DFT results

Formula	Symmetry	Theory	Result
Ni₄Sc₃Si₄	Immm	DFT (PBEsol)	ρ_calc 5.25 g/cm3; DOS at E_F 0.49 per eV per atom
Al₄Pt₄Ce	P4/nmm	DFT (r2SCAN)	atomic volume 17 Å³/atom
ZrI₃	P6̄2c	hybrid DFT (HSE06)	theoretical minimum direct band gap 1.37 eV
SbBr₄Cl	P1̄	r2SCAN+D4	atomic volume 32 Å³/atom
CuAlSi2N4	I-4	r2SCANh	theoretical minimum direct band gap 3.94 eV; ρ_calc 4.31 g/cm3; energy above the lowest-energy combination of other phases 77 meV per atom
Mo₉P	Pmm2	DFT (PBE)	theoretical band-gap energy 0.0 eV
HfCrF₆	I4/mmm	DFT (r2SCAN)	total magnetic moment per atom 0.0 Bohr magnetons per atom
Au₂Y	Imma	DFT (r2SCAN)	ρ_calc 12.33 g/cm3; energy above the lowest-energy combination of other phases 87 meV per atom; cohesive energy 4.49 eV/atom; DOS at E_F 0.49 per eV per atom
AuCdI₃	R3	DFT (PBE)	atomic volume 67 Å³/atom
ZnReSc	R3m	DFT (r2SCAN)	formation enthalpy -0.3 eV/atom
GaTa₂C (011̄2)	R3m	DFT (r2SCAN)	γ_surf 2.2 J m-2
Fr3Sb2Cl9	R3m	r2SCAN+rVV10	total magnetic moment per atom 0.0 Bohr magnetons per atom